Formula, Symmetry, System, Method, Remark, Result
rhombohedral Sc5N3P2, R-3m, -, PET-OMat-S (machine-learned potential), -, shear modulus (Hill average) 88.60 GPa; Young's modulus (Hill average) 221.3 GPa; elastic constant C11 239.0 GPa; elastic constant C12 97.42 GPa; elastic constant C13 92.78 GPa; elastic constant C33 279.0 GPa
W4Ta3, C2/m, -, EAM (force field), -, shear modulus (Hill average) 111.9 GPa; Young's modulus (Hill average) 292.9 GPa
cubic ruthenium silicide RuSi2, Fm-3m, -, PET-OMat-S (machine-learned potential), doubtful: the cell is unstable against strain in DFT, shear modulus (Hill average) 43.76 GPa; Young's modulus (Hill average) 120.8 GPa; elastic constant C11 214.8 GPa; elastic constant C12 145.2 GPa; elastic constant C44 51.01 GPa
trigonal In3As2Sb, P3m1, -, DFT (PBEsol), "doubtful: the k-mesh, or the interpolation on it, may be too coarse", shear modulus (Hill average) 20.94 GPa; Young's modulus (Hill average) 55.15 GPa; elastic constant C11 79.78 GPa; elastic constant C12 40.71 GPa; Poisson's ratio (Hill average) 0.317; Vickers hardness (empirical estimate) 3.162 GPa
hexagonal intermetallic Pd2Na, P63/mmc, -, PET-MAD-S 1.6 (machine-learned potential), -, shear modulus (Hill average) 35.59 GPa; Young's modulus (Hill average) 93.65 GPa; elastic constant C11 143.4 GPa; elastic constant C12 61.77 GPa; elastic constant C13 50.79 GPa; elastic constant C33 148.7 GPa
trigonal SiGe, P3m1, -, DFT-LDA, -, shear modulus (Hill average) 53.19 GPa; Young's modulus (Hill average) 132.2 GPa; elastic constant C11 163.5 GPa; elastic constant C12 57.01 GPa; elastic constant C13 33.83 GPa
InAlSn4P2, P-6m2, -, SevenNet-0 (machine-learned potential), -, shear modulus (Hill average) 12.25 GPa; Young's modulus (Hill average) 33.21 GPa; elastic constant C11 52.97 GPa; elastic constant C12 34.27 GPa; elastic constant C13 30.50 GPa; elastic constant C33 49.64 GPa
In3GaP4, P-43m, on the lattice of In3GaAs4, DFT (PBE), doubtful, shear modulus (Hill average) 26.33 GPa; Young's modulus (Hill average) 62.86 GPa; elastic constant C11 60.54 GPa; elastic constant C12 21.00 GPa; elastic constant C44 31.90 GPa; Poisson's ratio (Hill average) 0.194
PbTaO3, Pm-3m, at 20 GPa, CHGNet 0.3.0 (machine-learned potential), -, shear modulus (Hill average) 37.64 GPa; Young's modulus (Hill average) 106.9 GPa; elastic constant C11 342.7 GPa; elastic constant C12 164.6 GPa; elastic constant C44 19.29 GPa; Poisson's ratio (Hill average) 0.420
Re2MoO9, Cmmm, -, PET-OMAD-S (machine-learned potential), -, shear modulus (Hill average) 111.6 GPa; Young's modulus (Hill average) 277.6 GPa
orthorhombic Hg2CdSTe2, Imm2, -, DFT (PBEsol), doubtful, shear modulus (Hill average) 13.42 GPa; Young's modulus (Hill average) 36.74 GPa; Poisson's ratio (Hill average) 0.369; longitudinal speed of sound in a polycrystal 3.017 km/s; transverse speed of sound in a polycrystal 1.374 km/s; elastic Debye temperature 146.5 K
rhombohedral cobalt lead sulfide Co3Pb2S2, R-3m, -, SevenNet-l3i5 (machine-learned potential), -, shear modulus (Hill average) 28.73 GPa; Young's modulus (Hill average) 77.00 GPa; elastic constant C11 140.8 GPa; elastic constant C12 73.07 GPa; elastic constant C13 58.44 GPa; elastic constant C33 88.44 GPa
cubic Ca3NAs, -, -, MACE-MPA-0 (machine-learned potential), -, shear modulus (Hill average) 46.28 GPa; Young's modulus (Hill average) 112.0 GPa; elastic constant C11 126.5 GPa; elastic constant C12 33.46 GPa; elastic constant C44 46.11 GPa; Poisson's ratio (Hill average) 0.210
TiSiC2, P3m1, -, PET-MAD-S 1.6 (machine-learned potential), -, shear modulus (Hill average) 105.9 GPa; Young's modulus (Hill average) 266.3 GPa; elastic constant C11 356.5 GPa; elastic constant C12 104.0 GPa; elastic constant C13 86.85 GPa; elastic constant C33 379.9 GPa
rhombohedral scandium indium gallium oxide ScIn2GaO6, R3, -, DFT-LDA, -, shear modulus (Hill average) 75.44 GPa; Young's modulus (Hill average) 200.5 GPa; elastic constant C11 328.4 GPa; elastic constant C12 171.7 GPa; elastic constant C13 131.7 GPa
orthorhombic intermetallic Ta2AuPd, Pmmm, -, MACE-MPA-0 (machine-learned potential), -, shear modulus (Hill average) 68.36 GPa; Young's modulus (Hill average) 185.4 GPa; Poisson's ratio (Hill average) 0.356; longitudinal speed of sound in a polycrystal 4.329 km/s; transverse speed of sound in a polycrystal 2.044 km/s; elastic Debye temperature 267.0 K
rhombohedral indium gallium aluminum oxide InGaAl2O6, R3, -, SevenNet-0 (machine-learned potential), -, shear modulus (Hill average) 83.52 GPa; Young's modulus (Hill average) 218.8 GPa; elastic constant C11 337.6 GPa; elastic constant C12 156.4 GPa; elastic constant C13 111.5 GPa; elastic constant C33 301.4 GPa
tetragonal Cd2HgSSe2, I-4m2, -, SevenNet-l3i5 (machine-learned potential), -, shear modulus (Hill average) 14.15 GPa; Young's modulus (Hill average) 38.60 GPa; elastic constant C11 69.87 GPa; elastic constant C12 30.00 GPa; elastic constant C13 41.67 GPa; elastic constant C33 58.19 GPa
ilmenite zinc metastannate, -, -, DFT (PBEsol), -, shear modulus (Hill average) 44.45 GPa; Young's modulus (Hill average) 122.2 GPa; elastic constant C11 293.6 GPa; elastic constant C12 150.1 GPa; elastic constant C13 99.03 GPa
tetragonal indium monoselenide, I4/mcm, -, DFT (PBEsol), -, shear modulus (Hill average) 14.72 GPa; Young's modulus (Hill average) 37.81 GPa; elastic constant C11 46.95 GPa; elastic constant C12 14.05 GPa; elastic constant C13 18.30 GPa; elastic constant C33 75.68 GPa
tetragonal indium gallium nitride InGa2N3, I-4m2, -, PET-OMat-S (machine-learned potential), -, shear modulus (Hill average) 83.78 GPa; Young's modulus (Hill average) 211.2 GPa; elastic constant C11 280.4 GPa; elastic constant C12 43.42 GPa; elastic constant C13 113.8 GPa; elastic constant C33 218.5 GPa
orthorhombic Cu3PBi, Pmm2, -, PET-OMat-S (machine-learned potential), -, shear modulus (Hill average) 18.91 GPa; Young's modulus (Hill average) 51.71 GPa
trigonal gallium aluminum antimonide GaAlSb2, P3m1, -, MACE-MPA-0 (machine-learned potential), -, shear modulus (Hill average) 25.70 GPa; Young's modulus (Hill average) 66.02 GPa; elastic constant C11 87.12 GPa; elastic constant C12 38.02 GPa; elastic constant C13 27.47 GPa; elastic constant C33 99.04 GPa
monoclinic Pt3CoGeSi3, Pm, -, MACE-MPA-0 (machine-learned potential), -, shear modulus (Hill average) 70.36 GPa; Young's modulus (Hill average) 187.3 GPa
orthorhombic intermetallic Pt3Ni3Al2, Pmmm, -, EAM (force field), -, shear modulus (Hill average) 49.75 GPa; Young's modulus (Hill average) 136.0 GPa
trigonal tantalum tungsten nitride TaW5N6, P3m1, -, MACE-MPA-0 (machine-learned potential), -, shear modulus (Hill average) 50.17 GPa; Young's modulus (Hill average) 138.0 GPa; elastic constant C11 295.6 GPa; elastic constant C12 191.9 GPa; elastic constant C13 142.0 GPa; elastic constant C33 192.2 GPa
rhombohedral ZrVCSi, R3m, -, PET-OMat-S (machine-learned potential), -, shear modulus (Hill average) 47.79 GPa; Young's modulus (Hill average) 129.8 GPa; elastic constant C11 230.2 GPa; elastic constant C12 102.6 GPa; elastic constant C13 112.7 GPa; elastic constant C33 256.1 GPa
orthorhombic NbTiSiGe, Pmmm, -, PET-OMAD-S (machine-learned potential), -, shear modulus (Hill average) 52.44 GPa; Young's modulus (Hill average) 140.4 GPa; Poisson's ratio (Hill average) 0.339; longitudinal speed of sound in a polycrystal 5.763 km/s; transverse speed of sound in a polycrystal 2.845 km/s; elastic Debye temperature 381.6 K
orthorhombic Hf2SeS, Imm2, -, PET-MAD-S 1.6 (machine-learned potential), -, shear modulus (Hill average) 81.26 GPa; Young's modulus (Hill average) 203.1 GPa; Poisson's ratio (Hill average) 0.249; longitudinal speed of sound in a polycrystal 4.769 km/s; transverse speed of sound in a polycrystal 2.755 km/s; elastic Debye temperature 346.5 K
rhombohedral tungsten titanium silicide WTiSi2, R-3m, -, PET-OMat-S (machine-learned potential), -, shear modulus (Hill average) 45.80 GPa; Young's modulus (Hill average) 123.5 GPa; elastic constant C11 199.7 GPa; elastic constant C12 73.53 GPa; elastic constant C13 128.6 GPa; elastic constant C33 169.7 GPa
blue gold (AuIn2), -, -, SevenNet-0 (machine-learned potential), -, shear modulus (Hill average) 8.59 GPa; Young's modulus (Hill average) 24.29 GPa; elastic constant C11 59.67 GPa; elastic constant C12 40.32 GPa; elastic constant C44 7.94 GPa; Poisson's ratio (Hill average) 0.413
monoclinic tantalum niobium nitride TaNb5N6, Cm, -, PET-MAD-S 1.6 (machine-learned potential), -, shear modulus (Hill average) 213.9 GPa; Young's modulus (Hill average) 515.3 GPa; Poisson's ratio (Hill average) 0.205; longitudinal speed of sound in a polycrystal 7.890 km/s; transverse speed of sound in a polycrystal 4.808 km/s; elastic Debye temperature 712.9 K